Simulation summary

Compound & Space group & Case & Theory & Remark & Result \\
\hline
amorphous-phase SnO$_{2}$ & - & one He atom, at one cell's bottleneck, in a ring of 4 Sn and 4 O atoms, centred 1.54 Å from the nearest atom of the undisturbed glass, closest contact He to O 1.95 Å & rev-vdW-DF2 on r2SCAN+rVV10 geometries & not checked against measurements; a learned potential made the glass; bonds of the glass change & barrier to permeation (highest point of the easiest path through the glass, relative to the free gas) 1.66 eV; barrier to diffusion (highest point of the easiest path through the glass, relative to the lowest site) 1.08 eV \\
the reaction CH3CCH* → CH3CC* + H* on Al-terminated D023-ZrAl3(110) & - & - & optB88-vdW//rev-vdW-DF2 & the same calculation in rev-vdW-DF2 missed its lab check & activation barrier from the adsorbed reactant 1.72 eV; energy of the transition state relative to the gas-phase reactant -0.61 eV \\
α-cristobalite SiO2(101) with 4.9 single silanols per nm² & - & reaction O-AlMe2* + AcOH → O-AlMe(OAc)* + CH4 (co-reactant's ligand exchange; following O-H* + AlMe3 → O-AlMe2* + CH4; the grafted Al is bonded to one O and one OH of the surface), 1.63 nm² cell & HSE06-D3(BJ)//r2SCAN+rVV10 & not checked against measurements & reaction energy (from the separated reactants to the separated products) -1.95 eV; reaction energy (from the separated reactants to the separated products, at the best site found) -2.00 eV; reaction energy (from the separated reactants to the adsorbed products, before desorption) -2.12 eV; desorption energy of the gaseous product 0.17 eV \\
C-doped Au Σ5 (210)[001] symmetric tilt grain boundary (fcc) & - & solute in its most stable interstitial site, area per solute 0.76 nm² & r2SCAN meta-GGA & this method missed its lab check & segregation energy from an interstitial site in bulk Au (negative if bound) -0.70 eV \\
interstitial oxygen in amorphous In$_{2}$O$_{3}$ & - & site where the 0 charge state forms a peroxide anion, one O coordinated to three In at 2.17, 2.46 and 2.46 Å, the other to two In at 2.12 and 2.22 Å & r2SCAN meta-GGA & a learned potential made the glass; not checked against measurements, and a related check on crystals missed; a single hole may be bound too weakly; one site in one model; may include the glass's own relaxation & transition level below conduction band (-1/-2) 0.67 eV; transition level above valence band (-1/-2) 0.41 eV \\
TiSi$_{2}$ & Cmcm & P interstitial migration, stable configuration: substitutional P on the Si sublattice plus the ejected Si atom & RPBE on rescaled r2SCAN geometries & not checked against measurements; the lowest interstitial has a host atom off its site, which may take a high barrier to reach; in the undisturbed crystal it would dissolve less, bind to vacancies more strongly and perhaps move faster; a lower path may have been missed; reaching this path from the most stable site may cost more & migration barrier for diffusion within the (010) plane (without zero-point energy) 1.15 eV; migration barrier for diffusion within the (010) plane (with zero-point energy from r2SCAN) 1.14 eV \\
0.5 ML O(3-fold hollow)/W(110)-(2×1) & - & Mo atom (in ClMoO2; bonded to 2 O and Cl, and to O and W of the surface) of the adsorbed product of the step MoO2Cl2 → MoO2Cl* + Cl*, θ = 0.88 nm⁻² & r2SCAN ΔSCF on r2SCAN+rVV10 geometries & its lab check passed, but had no case like this; its calibration, in a metal, may not carry over; the product may have lower forms; less sure for a transition metal in a compound & core-level Mo 3d5/2 binding energy (from the Fermi level, calibrated to one measured line) 229.48 eV \\
amorphous indium gallium zinc oxide with an atomic ratio of In:Ga:Zn = 2:1:3 & - & O atom (neighbours Ga at 1.88 Å (which has 5 O), Zn at 2.02 Å (5 O), In at 2.21 Å (6 O), In at 2.38 Å (4 O); 3.44 Å from the defect) at an O vacancy (charge 0; the missing O was bonded to 1 In, 1 Ga and 2 Zn; nearest metals Zn at 1.7 Å, In at 1.7 Å, Ga at 2.0 Å, Zn at 2.4 Å and Zn at 3.5 Å), 1 eV broadening, energies calibrated against the measured ZnO peak & LAK with a full core hole on r2SCAN geometries & such values missed their lab check; a learned potential made the glass; it may ionize in a larger cell; includes a lasting rearrangement of the glass & onset of the O K-edge absorption (where the cross-section reaches 0.25 Mb) 531.84 eV; centroid of the O K-edge absorption (over 528 to 548 eV) 538.39 eV; peak energy of the O K-edge absorption (1st of 3 peaks) 534.2 eV; peak energy of the O K-edge absorption (2nd of 3 peaks) 537.7 eV; peak energy of the O K-edge absorption (3rd of 3 peaks) 546.4 eV \\
amorphous gallium-zinc oxide (1:5 Ga:Zn) & - & Zn atom (with a share of the trapped electrons; neighbours O at 2.01, 2.04 and 2.05 Å; nearest metal Ga at 2.46 Å; 1.75 Å from the defect) at an O vacancy holding one H (charge -1; as H on metal; the missing O was bonded to 1 Ga and 3 Zn; nearest metals Ga at 1.6 Å, Zn at 1.7 Å, Zn at 2.1 Å, Zn at 2.2 Å and Zn at 3.0 Å) & HSE06 on r2SCAN geometries & such values missed their lab check; a learned potential made the glass; it may ionize in a larger cell; metals trap two of the electrons, and in HSE06 such forms are almost never as stable as charge +1 & quadrupole coupling C_Q of ⁶⁷Zn -18.0 MHz; field-gradient asymmetry η 0.77 \\
substitutional Zn at the Al site 2.1 Å below the Al/Ru-terminated RuAl(110) surface & - & - & BEEF-vdW on rescaled rev-vdW-DF2 geometries & the same calculation in rev-vdW-DF2 missed its lab check on pure metals & substitution energy (Zn taken from solid Zn, Al returned to solid Al) 1.66 eV; segregation energy (from the like site 4.2 Å deep, negative if this site is favored) 0.00 eV \\
Si-Si bond oxidation in an aqueous medium with HO$_{2}$⁻ as the oxidant (silicon represented by a SiH$_{2}$(SiH$_{3}$)-SiH$_{3}$ cluster) & - & 1 further explicit water, etchant at 1 mol/L, multistep oxidation & LC-ωPBE-D3(BJ)/SMD//B3LYP-D4 & this method missed its lab check; with so few waters the barrier may be far off & Gibbs energy barrier at 25 °C (largest rise from the reactants or any minimum reached first) 60.7 kJ/mol; log10 of the Eyring rate per bond in s⁻¹ (25 °C, 1 mol/L of etchant) 2.2 \\
monoclinic Ga$_{2}$O$_{3}$ & - & pair made of substitutional Li on the Ga site and substitutional N on the O site, charge 0, spin 1/2, on the O site with 3 Ga at a mean 1.91 Å and the Ga site with 6 O at a mean 2.00 Å, about C1 symmetry, nucleus: O with 1 N at 1.36 Å and 1 Ga at 1.96 Å, 1.36 Å from the atom with the most spin & HSE06 hybrid DFT & - & net p spin on the atom (in its PAW sphere) 0.178 electrons \\
PtSi & Pnma & freestanding [100]-oriented nanowire, 0.98 nm in diameter,, 28 atoms per unit cell, composition Pt$_{14}$Si$_{14}$, T = 300 K, transport along the wire axis & RPBE on rescaled r2SCAN geometries & not checked against measurements; partly reconstructed from the ideal cut & ballistic conductance (Fermi level shifted by -0.2 eV) 3.82 G₀; ballistic conductance (Fermi level shifted by -0.1 eV) 3.86 G₀; ballistic conductance (Fermi level shifted by +0.1 eV) 2.88 G₀; ballistic conductance (Fermi level shifted by +0.2 eV) 4.24 G₀ \\
theta-Al$_{2}$O$_{3}$ & - & pair made of substitutional N on the O site and a missing Al atom, charge -1, spin 1/2, on the Al site with 4 O at a mean 1.77 Å and the O site with 3 Al at a mean 1.79 Å, about C1 symmetry, nucleus: Al with 5 O at 1.82 to 1.97 Å and 1 N at 2.02 Å, part of the defect, 2.02 Å from the atom with the most spin & HSE06 hybrid DFT & this charge is never the stable one; the isotropic part lacks core polarization & isotropic ²⁷Al hyperfine coupling a -12.1 MHz; axial ²⁷Al hyperfine coupling b (A∥ = a + 2b) 1.35 MHz \\
Sb$_{2}$Te$_{3}$ & - & primary knock-on antimony atom, tetradymite structure, PKA bonded to 6 Te, 140-atom supercell at 0 K, r2SCAN+rVV10 lattice, recoil about 3° off a bond axis, pointing toward that neighbour, 3° from the nearest bond direction, 54° from the c axis, impact parameter 0.1 Å with the Te atom 3.0 Å ahead, single trajectory at 14.3 eV recoil energy & r2SCAN molecular dynamics & - & kinetic energy of the struck atom (at 7.56 fs) 13.92 eV; kinetic energy of the struck atom (at 9.96 fs) 13.55 eV; kinetic energy of the struck atom (at 17.44 fs) 10.83 eV; kinetic energy of the struck atom (at 23.12 fs) 6.84 eV; kinetic energy of the struck atom (at 34.91 fs) 0.52 eV; kinetic energy of the struck atom (at 51.77 fs) 0.15 eV \\
Ta2N & P-31m & He trapped at a vacancy of Ta, He next to 3 N & r2SCAN meta-GGA & - & Bader charge of He -0.08 e; Bader volume of He 5.6 Å³ \\